* TaAsP (#12), (100) surface, 12.0 Å film: r2SCAN mean distance to the nearest neighbour 2.547 Å, distance between the film's outermost nuclei 10.61 Å, shortest distance between two atoms 2.401 Å
* hexagonal copper(II) sulfide, (0001) surface, 22.0 Å film: PBE mean distance to the nearest neighbour 2.224 Å, distance between the film's outermost nuclei 19.25 Å, shortest distance between two atoms 2.124 Å
* Ti$_4$HgPbC$_2$ (#187), (11$\bar{2}$0) surface, 4.7 Å film: PBEsol mean distance to the nearest neighbour 2.247 Å, distance between the film's outermost nuclei 3.556 Å, shortest distance between two atoms 1.986 Å
* nickel monoaluminide (NiAl), (110) film, about 8 Å thick, with Ga for the outermost Al: PBEsol mean distance to the nearest neighbour 2.435 Å, height between the outermost atoms 6.290 Å, distance from a replaced site to the nearest atom of the rest of the film 2.487 Å
* GeSb$_2$Se$_2$Te$_2$ (#160), sheet, 2 layers: rev-vdW-DF2 mean distance to the nearest neighbour 2.901 Å, height between the outermost atoms 24.27 Å, mean spacing of the layers 13.53 Å
* monoclinic Cr$_3$Te$_4$, (110) surface, 3.7 Å film: PBEsol mean distance to the nearest neighbour 2.601 Å, distance between the film's outermost nuclei 2.742 Å, shortest distance between two atoms 2.578 Å
* TiNbO$_4$ (#65), (010) surface, 6.8 Å film: PBEsol mean distance to the nearest neighbour 1.906 Å, distance between the film's outermost nuclei 6.211 Å, shortest distance between two atoms 1.852 Å
* body-centered tetragonal indium, (101) surface, 13.5 Å film: PBEsol mean distance to the nearest neighbour 3.262 Å, distance between the film's outermost nuclei 10.71 Å
* hafnium monosilicide (HfSi), (100) film, about 10 Å thick, with Pt for the outermost Hf: PBEsol mean distance to the nearest neighbour 2.507 Å, height between the outermost atoms 7.872 Å, distance from a replaced site to the nearest atom of the rest of the film 2.396 Å
* CeNi$_2$Ge$_2$ (#139), (100) surface, 8.2 Å film: PBEsol mean distance to the nearest neighbour 2.437 Å, distance between the film's outermost nuclei 6.607 Å, shortest distance between two atoms 2.323 Å
* Ag2HgSiTe4 (I-42m), (100) surface, 9.4 Å film: r2SCAN mean distance to the nearest neighbour 2.605 Å, distance between the film's outermost nuclei 9.702 Å, shortest distance between two atoms 2.468 Å
* zirconium nitride (ZrN) (#194), (10$\bar{1}$0) surface, 5.5 Å film: PBEsol mean distance to the nearest neighbour 2.187 Å, distance between the film's outermost nuclei 3.924 Å, shortest distance between two atoms 2.165 Å
* PdNi$_3$ (#47), (110) surface, 4.1 Å film: PBEsol mean distance to the nearest neighbour 2.430 Å, distance between the film's outermost nuclei 2.255 Å, shortest distance between two atoms 2.392 Å
* PbCdSe$_2$ (#166), (11$\bar{2}$0) surface, 4.2 Å film: PBEsol mean distance to the nearest neighbour 2.649 Å, distance between the film's outermost nuclei 2.129 Å, shortest distance between two atoms 2.606 Å
* WMo$_2$ (#69), (100) surface, 7.8 Å film: PBEsol mean distance to the nearest neighbour 2.605 Å, distance between the film's outermost nuclei 6.035 Å, shortest distance between two atoms 2.525 Å
* Zr$_2$TiN$_3$ (#164), (10$\bar{1}$0) surface, 5.5 Å film: PBEsol mean distance to the nearest neighbour 2.029 Å, distance between the film's outermost nuclei 4.194 Å, shortest distance between two atoms 1.915 Å